Calculated properties

compound	space group	measured	method	remark	energy of formation [eV/atom]
In₃Ga₄Sb₆As	Cm	-	PET-OMat-S (machine-learned potential)	-	-0.13
Hf₃Co₂Zr₂Si₅	Pmm2	-	r²SCAN	-	-0.26
LiInGeSe₄	I-4	-	GAM	-	-0.51
VMo₅Sn₂	P-4m2	-	TM	doubtful: it includes the strain energy of another functional's geometry	-0.12
HfV₃Pb₂C₂	P3m1	-	optB86b-vdW	doubtful: it includes the strain energy of another functional's geometry	-0.32
Au6Cu2Zn	Fmmm	-	PET-OMat-S (machine-learned potential)	-	-0.10
Cs₂SiF₆	Fm-3m	formation enthalpy -2801 kJ/mol (298 K)	LDA	doubtful: it includes the strain energy of another functional's geometry	-3.41
Mg₄In₄Al	Cm	-	r²SCAN	-	-0.05
SrLi4Ge3	P4/mmm	-	LDA	doubtful: it includes the strain energy of another functional's geometry	-0.33
URuIn₅	P4/mmm	-	GGA-PBEsol	not the ground state	-0.04
SO₂Cl₂	Fdd2	-	r2SCAN+rVV10	doubtful: it includes the strain energy of another functional's geometry	-0.90
TaNbCo₄	P-3m1	-	AM05	doubtful	-0.22